Computed values

SrNi4GeP2 in P4/mmm | r2SCAN meta-GGA | volume per atom 15.6 A^3/atom